DFT results

Crystal, Case, Theory, Remark, Log10 of the rate constant of the reaction from the adsorbed state in s⁻¹ (250 °C)
amorphous SiO2 surface with an OH density of 4.1 nm⁻², "reaction O-H* + Mo(NtBu)2(NMe2)2 → O-Mo(NtBu)2(NMe2)* + HNMe2 (Mo(NtBu)2(NMe2)2 = bis(tert-butylimido)bis(dimethylamido)molybdenum) at a full inhibitor layer of butylphosphonic acid (bound by BuPO3H2 + OH* → PC4H10O3* + H2O; 3.4 per nm²), surface cell area 1.45 nm², p = 10 Pa", transition-state theory on rev-vdW-DF2//r²SCAN+rVV10, "not checked against measurements; from a constrained structure, not a true saddle; one patch of a glass that a learned potential made; the slab has a lower form; with estimated vibrations", -42.9